Simulation summary

When Mg2ScAg in No. 139 is calculated with PBEsol, the atomic volume is 20.2 Å³/atom.

We ran PBEsol on Sn7Si2C3 in P3m1 and found that its atomic volume is 20.2 Å³/atom.

We ran r2SCAN on Pd6SbTe2 in No. 107 (biaxial ε_∥ = +0.5%, (001) plane) and found that its atomic volume is 19.3 Å³/atom.

When L12 Ni3Si is calculated with PBEsol, the atomic volume is 10.4 Å³/atom.

We ran SevenNet-l3i5 (machine-learned potential) on FePt3Ni2 in P1 (Cm order) and found that its atomic volume is 13.7 Å³/atom.

When Pd3S in No. 63 (uniaxial strain ∥ [100]: +1.5%) is calculated with r2SCAN, the atomic volume is 15.8 Å³/atom.

When ordered InAs0.875Sb0.125 in No. 115 (biaxial ε_∥ = +2.4%, (001) plane) is calculated with SevenNet-0 (machine-learned potential), the atomic volume is 31.1 Å³/atom.

We ran PET-MAD-S 1.6 (machine-learned potential) on BaAlSiF in No. 129 and found that its atomic volume is 21.8 Å³/atom.

When Fe3Ni5 in No. 123 (under 6 GPa pressure) is calculated with SevenNet-l3i5 (machine-learned potential), the atomic volume is 11.0 Å³/atom.

We ran PBEsol on In2Ga2GeO8 in No. 12 (biaxial ε_∥ = -2%, (001) plane) and found that its atomic volume is 12.2 Å³/atom.

We ran LDA on CoNiInSb in No. 51 (remark: doubtful) and found that its atomic volume is 16.2 Å³/atom.

When Mn3IrRhTe8 in No. 8 (under 4 GPa pressure) is calculated with PBEsol, the atomic volume is 21.0 Å³/atom.